Task: estimate the vdW-DF2 result for Nb6Pt3Cu2Ni in C2/m.
Answer: volume 16.9 Å³ per atom

Q: What does GGA-PBEsol give for CsBaSb in P4/nmm?
A: The bulk modulus is 16 GPa.

Q: What does DFT-LDA give for RbNa2Sc3Te6 in Cm (remark: doubtful)?
A: The mean electron effective mass is 0.63 electron masses.

Task: estimate the r²SCANh result for RbLiCdO2 in C2/m (+3% equibiaxial strain in (001)).
Answer: calculated smallest direct gap 2.410 eV